Computed values

vanadium molybdenum germanide VMo$_4$Ge$_3$ in No. 15, neutral Mo vacancy (Vac$_\text{Mo}$), calculated in a cell of 32 atoms; r2SCAN meta-GGA; density of electronic states g(E) within roughly 0.4 eV on either side of the Fermi level 0.612 states/eV per atom
TaW$_3$S$_2$Se$_6$ in No. 156, neutral Se vacancy (VSe) (site 2 of 6), calculated in a cell of 36 atoms; LAK (remark: doubtful: the average over energy may be far from the value at the Fermi level itself, and can even change the other way); density of electronic states g(E) within roughly 0.4 eV on either side of the Fermi level 0.197 states/eV per atom
palladium aluminum silicide PdAl$_4$Si in No. 141; DFT-LDA; density of electronic states g(E) within roughly 0.4 eV on either side of the Fermi level 0.287 states/eV per atom
strontium gallium silicide Sr$_4$GaSi$_3$ in No. 25, Al-for-Ga substitution (AlGa), 1/4 substitution; r2SCAN meta-GGA (remark: doubtful: the average over energy may be far from the value at the Fermi level itself, and can even change the other way); density of electronic states g(E) within roughly 0.4 eV on either side of the Fermi level 0.328 states/eV per atom
YFe2CoC in P4/mmm; DFT (PBEsol); density of electronic states g(E) within roughly 0.4 eV on either side of the Fermi level 0.969 states/eV per atom; spin polarization near the Fermi level -37.78 %; maximum spin magnetic moment on a single atom 0.868 μ_B
scandium rhodium arsenide ScRhAs in No. 157, P-for-As substitution (PAs) (next to 6 Rh and 3 Sc), 1/9 substitution; mBEEF (remark: doubtful: the cell isn't fully relaxed); density of electronic states g(E) within roughly 0.4 eV on either side of the Fermi level 0.600 states/eV per atom
Ti5Te8 in C2/m, neutral Ti interstitial, 26-atom cell; mBEEF; density of electronic states g(E) within roughly 0.4 eV on either side of the Fermi level 0.866 states/eV per atom
D024 TiPd3 in P63/mmc; DFT-LDA (remark: doubtful: the average over energy may be far from the value at the Fermi level itself, and can even change the other way); density of electronic states g(E) within roughly 0.4 eV on either side of the Fermi level 0.501 states/eV per atom
intermetallic Ti$_2$Ta$_2$Ru$_3$Cu in No. 160; HSEsol; density of electronic states g(E) within roughly 0.4 eV on either side of the Fermi level 0.362 states/eV per atom
Sc3Ir2CoSn3 in P-62m, neutral Sn vacancy, 27-atom cell; r2SCAN+rVV10; density of electronic states g(E) within roughly 0.4 eV on either side of the Fermi level 0.477 states/eV per atom; spin polarization near the Fermi level -6.49 %; net magnetic moment of the simulation cell (spin only) 1.706 μ_B; maximum spin magnetic moment on a single atom 0.832 μ_B
Nb$_6$WC$_2$N$_5$ in No. 1, neutral Nb vacancy (VNb) (site 5 of 6), calculated in a cell of 28 atoms; r2SCAN meta-GGA; density of electronic states g(E) within roughly 0.4 eV on either side of the Fermi level 0.301 states/eV per atom
intermetallic Ca$_4$MgAu in No. 216; r2SCAN+D3(BJ)-ATM+SOC; density of electronic states g(E) within roughly 0.4 eV on either side of the Fermi level 0.842 states/eV per atom
Ga8TaTe7 in C2/m, close pair; rVV10; density of electronic states g(E) within roughly 0.4 eV on either side of the Fermi level 0.301 states/eV per atom; pair binding energy (negative = bound) -3.082 eV
Sr2Au4AgGa3 in C222, Zn substituting for Ga (4-fold site), 1 in 9; r2SCAN meta-GGA; density of electronic states g(E) within roughly 0.4 eV on either side of the Fermi level 0.389 states/eV per atom
In6GaN2As5 in R3m, neutral As vacancy (site 2 of 5), 42-atom cell; HSE06 hybrid DFT; density of electronic states g(E) within roughly 0.4 eV on either side of the Fermi level 0.085 states/eV per atom
intermetallic Pt$_3$Cu$_7$ in No. 2; r2SCAN meta-GGA; density of electronic states g(E) within roughly 0.4 eV on either side of the Fermi level 0.449 states/eV per atom